Formula; Space group; Case; Functional; Remark; ΔHf [eV per atom]
Pd4Au3Ag2Cd3; P-3m1, no. 164; -; MS2; doubtful: it includes the strain energy of another functional's geometry; -0.22
Fe2Pt3CoNi2; Pmm2, no. 25; -; GGA-PBEsol; -; -0.16
Bi2Se3; -; 2D sheet; GGA-PBEsol; -; -0.38
AlB3N3P; Cm, no. 8; -; PBE+D3(BJ); -; -0.56
ordered GeSe0.875Te0.125; C2/m, no. 12; -; rev-vdW-DF2; doubtful: it includes the strain energy of another functional's geometry; -0.26
ZrPtS4; P2/m, no. 10; -; LDA; doubtful: it includes the strain energy of another functional's geometry; -1.00
Si2CGe; P-4m2, no. 115; -; revPBE; -; 0.32
Ti3C2Al MAX phase; -; -; LAK; doubtful: it includes the strain energy of another functional's geometry; -0.84